| formula | case | method | remark | result |
|---|---|---|---|---|
| amorphous Ga-Zn oxide (Ga:Zn = 1:5) | Zn atom (bonded to 4 O; 3.85 Å from the defect) at an O vacancy (charge 0; the missing O was bonded to 4 Zn; nearest metals Zn at 1.6 Å, Zn at 1.7 Å, Zn at 1.9 Å, Zn at 2.4 Å and Zn at 3.1 Å) | r2SCAN meta-GGA | not checked against measurements; a learned potential made the glass; with the core hole its sign may differ | initial-state Zn 1s core-level binding energy shift relative to the Zn average in the defect-free film -0.33 eV; defect-induced initial-state shift in the Zn 1s binding energy of the same atom -0.25 eV |
| amorphous InGaZnO4 with a low mass density of 5.24 g cm⁻³ | Zn atom (neighbours O at 1.94, 1.95, 2.08 and 2.08 Å; nearest metal Zn at 3.09 Å; 2.57 Å from the defect) at interstitial H (charge +1; as a hydroxyl; nearest metals Zn at 2.5 Å, Zn at 2.6 Å, Ga at 3.3 Å, Zn at 3.4 Å and In at 3.4 Å) | r2SCAN meta-GGA | not checked against measurements; a learned potential made the glass; includes a lasting rearrangement of the glass; without the cell's charged background, about 0.2 eV higher per unit of positive charge; with the core hole its sign may differ | initial-state Zn 1s core-level binding energy shift relative to the Zn average in the defect-free film 0.04 eV; defect-induced initial-state shift in the Zn 1s binding energy of the same atom -0.22 eV |
| a-InZnO (In:Zn = 1:2) | Zn atom (bonded to 4 O; 2.15 Å from the defect) at an O vacancy (charge +2; the missing O was bonded to 5 Zn; nearest metals Zn at 2.0 Å, Zn at 2.1 Å, Zn at 2.1 Å, Zn at 2.5 Å and Zn at 2.5 Å) | r2SCAN meta-GGA | not checked against measurements; a learned potential made the glass; includes a lasting rearrangement of the glass; without the cell's charged background, about 0.2 eV higher per unit of positive charge; with the core hole its sign may differ | initial-state Zn 1s core-level binding energy shift relative to the Zn average in the defect-free film 0.07 eV; defect-induced initial-state shift in the Zn 1s binding energy of the same atom -0.04 eV |
| a-InZnO (In:Zn = 5:1) | Zn atom (bonded to 4 O; 2.70 Å from the defect) at interstitial H (charge +1; as a hydroxyl; nearest metals In at 2.7 Å, Zn at 2.7 Å, In at 2.8 Å, In at 2.9 Å and In at 3.2 Å) | r2SCAN meta-GGA | not checked against measurements; a learned potential made the glass; includes a lasting rearrangement of the glass; without the cell's charged background, about 0.2 eV higher per unit of positive charge; with the core hole its sign may differ | initial-state Zn 1s core-level binding energy shift relative to the Zn average in the defect-free film 0.30 eV; defect-induced initial-state shift in the Zn 1s binding energy of the same atom 0.25 eV |
| amorphous InGaZnO_x (In/Ga/Zn molar ratio 2/1/3) | Zn atom (bonded to 4 O; 3.69 Å from the defect) at an O vacancy (charge 0; the missing O was bonded to 1 In and 3 Zn; nearest metals In at 1.4 Å, Zn at 1.9 Å, Zn at 2.0 Å, Zn at 2.2 Å and Zn at 3.2 Å) | r2SCAN meta-GGA | not checked against measurements; a learned potential made the glass; with the core hole its sign may differ | initial-state Zn 1s core-level binding energy shift relative to the Zn average in the defect-free film 0.17 eV; defect-induced initial-state shift in the Zn 1s binding energy of the same atom -0.30 eV |
| amorphous In-Ga-Zn oxide (In:Ga:Zn = 3:2:1) | Zn atom (bonded to 4 O; 3.69 Å from the defect) at an O vacancy (charge +2; the missing O was bonded to 1 In and 2 Ga; nearest metals Ga at 1.9 Å, Ga at 2.1 Å, In at 2.1 Å, In at 3.3 Å and Ga at 3.5 Å) | r2SCAN meta-GGA | not checked against measurements; a learned potential made the glass; includes a lasting rearrangement of the glass; without the cell's charged background, about 0.2 eV higher per unit of positive charge; with the core hole its sign may differ | initial-state Zn 1s core-level binding energy shift relative to the Zn average in the defect-free film 0.05 eV; defect-induced initial-state shift in the Zn 1s binding energy of the same atom 0.03 eV |
| a-GaZnO (Ga:Zn = 1:1) | Zn atom (bonded to 4 O; 3.63 Å from the defect) at an O vacancy holding one H (charge -1; as H on metal; the missing O was bonded to 2 Ga and 1 Zn; nearest metals Ga at 1.8 Å, Ga at 1.8 Å, Zn at 2.4 Å, Zn at 3.0 Å and Zn at 3.3 Å) | r2SCAN meta-GGA | not checked against measurements; a learned potential made the glass; metals trap two of the electrons; without the cell's charged background, about 0.2 eV higher per unit of positive charge; with the core hole its sign may differ | initial-state Zn 1s core-level binding energy shift relative to the Zn average in the defect-free film 0.23 eV; defect-induced initial-state shift in the Zn 1s binding energy of the same atom -0.16 eV |
| amorphous In-Zn oxide (In:Zn = 1:3) | Zn atom (bonded to 4 O; 2.74 Å from the defect) at interstitial H (charge +1; as a hydroxyl; nearest metals Zn at 2.2 Å, Zn at 2.3 Å, Zn at 2.5 Å, Zn at 2.7 Å and Zn at 2.7 Å) | r2SCAN meta-GGA | not checked against measurements; a learned potential made the glass; without the cell's charged background, about 0.2 eV higher per unit of positive charge; with the core hole its sign may differ | initial-state Zn 1s core-level binding energy shift relative to the Zn average in the defect-free film 0.05 eV; defect-induced initial-state shift in the Zn 1s binding energy of the same atom -0.19 eV |
| amorphous In-Ga-Zn oxide (In:Ga:Zn = 1:3:2) | Zn atom (bonded to 4 O; 3.52 Å from the defect) at an O vacancy holding one H (charge +1; as H on metal; the missing O was bonded to 2 In and 1 Ga; nearest metals In at 1.9 Å, In at 2.1 Å, Ga at 2.8 Å, Zn at 3.3 Å and Ga at 3.4 Å) | r2SCAN meta-GGA | not checked against measurements; a learned potential made the glass; without the cell's charged background, about 0.2 eV higher per unit of positive charge; with the core hole its sign may differ | initial-state Zn 1s core-level binding energy shift relative to the Zn average in the defect-free film -0.20 eV; defect-induced initial-state shift in the Zn 1s binding energy of the same atom 0.05 eV |
| amorphous InGaZnO_x (In/Ga/Zn molar ratio 1/3/6) | Zn atom (bonded to 4 O; 3.43 Å from the defect) at an O vacancy holding one H (charge -1; as H on metal; the missing O was bonded to 2 Ga and 1 Zn; nearest metals Ga at 1.7 Å, Zn at 1.9 Å, Ga at 2.5 Å, Zn at 3.2 Å and Ga at 3.3 Å) | r2SCAN meta-GGA | not checked against measurements; a learned potential made the glass; it may ionize in a larger cell; metals trap two of the electrons, and in HSE06 such forms are almost never as stable as charge +1; without the cell's charged background, about 0.2 eV higher per unit of positive charge; with the core hole its sign may differ | initial-state Zn 1s core-level binding energy shift relative to the Zn average in the defect-free film 0.12 eV; defect-induced initial-state shift in the Zn 1s binding energy of the same atom -0.04 eV |
| amorphous InGaZnO_x (In/Ga/Zn molar ratio 2/3/1) | Zn atom (neighbours O at 1.85, 1.92, 1.99 and 2.11 Å; nearest metal Zn at 2.72 Å), pristine structure from quench run 6 | r2SCAN meta-GGA | not checked against measurements; a learned potential made the glass | initial-state Zn 1s core-level binding energy shift relative to the Zn average in the defect-free film -0.02 eV |
| a-GaZnO (Ga:Zn = 5:1) | Zn atom (bonded to 5 O; 3.30 Å from the defect) at an O vacancy (charge 0; the missing O was bonded to 3 Ga; nearest metals Ga at 1.2 Å, Ga at 1.7 Å, Ga at 2.6 Å, Ga at 3.1 Å and Ga at 3.1 Å) | r2SCAN meta-GGA | not checked against measurements; a learned potential made the glass; includes a lasting rearrangement of the glass; with the core hole its sign may differ | initial-state Zn 1s core-level binding energy shift relative to the Zn average in the defect-free film -0.01 eV; defect-induced initial-state shift in the Zn 1s binding energy of the same atom -0.24 eV |
| amorphous InGaZnO_x (In/Ga/Zn molar ratio 5/1/6) | Zn atom (bonded to 4 O; 2.90 Å from the defect) (the higher in shift of 2 such) at interstitial H (charge -1; as H on metal; nearest metals Zn at 1.7 Å, Zn at 1.8 Å, Zn at 2.9 Å, Zn at 2.9 Å and In at 3.1 Å) | r2SCAN meta-GGA | not checked against measurements; a learned potential made the glass; usually not the lowest form at this charge; without the cell's charged background, about 0.2 eV higher per unit of positive charge; with the core hole its sign may differ | initial-state Zn 1s core-level binding energy shift relative to the Zn average in the defect-free film 0.35 eV; defect-induced initial-state shift in the Zn 1s binding energy of the same atom -0.02 eV |
| a-GaZnO (Ga:Zn = 1:2) | Zn atom (bonded to 4 O; 3.37 Å from the defect) at an O vacancy (charge 0; the missing O was bonded to 4 Zn; nearest metals Zn at 1.4 Å, Zn at 1.4 Å, Zn at 1.7 Å, Zn at 3.1 Å and Zn at 3.4 Å) | r2SCAN meta-GGA | not checked against measurements; a learned potential made the glass; with the core hole its sign may differ | initial-state Zn 1s core-level binding energy shift relative to the Zn average in the defect-free film -0.47 eV; defect-induced initial-state shift in the Zn 1s binding energy of the same atom -0.38 eV |
| a-InZnO (In:Zn = 1:1) | Zn atom (bonded to 4 O; 3.39 Å from the defect) at an O vacancy (charge +2; the missing O was bonded to 2 In and 2 Zn; nearest metals Zn at 2.1 Å, Zn at 2.2 Å, In at 2.3 Å, In at 2.8 Å and In at 3.3 Å) | r2SCAN meta-GGA | not checked against measurements; a learned potential made the glass; without the cell's charged background, about 0.2 eV higher per unit of positive charge; with the core hole its sign may differ | initial-state Zn 1s core-level binding energy shift relative to the Zn average in the defect-free film -0.10 eV; defect-induced initial-state shift in the Zn 1s binding energy of the same atom 0.02 eV |
| amorphous In-Ga-Zn oxide (In:Ga:Zn = 1:4:1) | Zn atom (bonded to 4 O; 3.99 Å from the defect) at an O vacancy holding one H (charge +1; as H on metal; the missing O was bonded to 1 In and 2 Ga; nearest metals Ga at 2.0 Å, In at 2.1 Å, Ga at 2.2 Å, Ga at 3.1 Å and In at 3.6 Å) | r2SCAN meta-GGA | not checked against measurements; a learned potential made the glass; without the cell's charged background, about 0.2 eV higher per unit of positive charge; with the core hole its sign may differ | initial-state Zn 1s core-level binding energy shift relative to the Zn average in the defect-free film -0.03 eV; defect-induced initial-state shift in the Zn 1s binding energy of the same atom 0.11 eV |